Simulation summary

1. rutile tin dioxide (P42/mnm, #136), Ca at the Sn position, charge -1, spin 1/2, about Cs symmetry, nucleus: Ca with 6 O at 2.19 to 2.37 Å, part of the defect, 2.37 Å from the atom with the most spin: r2SCAN on HSE06 geometries ⁴³Ca nuclear quadrupole coupling constant -3.50 MHz, Voronoi atomic spin population ρ -0.005 electrons
2. aluminum nitride (AlN), Ca at the Al position adjacent to H in an interstitial position, charge -1, spin 1/2, about Cs symmetry, nucleus: Ca with 4 N at 2.19 to 2.24 Å and 1 H at 2.27 Å, part of the defect, 2.27 Å from the atom with the most spin: DD-PBE0 on HSE06 geometries (remark: this charge is never the stable one) ⁴³Ca nuclear quadrupole coupling constant -0.89 MHz, Voronoi atomic spin population ρ 0.000 electrons